{"formula": "AlB2-type NbB2", "sg": "P6/mmm", "case": "Au substituting for Nb, 1 in 8", "xc": "DFT (LDA)", "remark": "doubtful: it includes the strain energy of another functional's geometry", "substitution energy [eV]": 5.9}
{"formula": "MgV2O4", "sg": "I41/amd", "case": "Cr substituting for V, 1 in 8", "xc": "DFT (r2SCAN)", "net spin moment of the cell [μB]": 1, "largest spin moment on one atom [μB]": 2.529}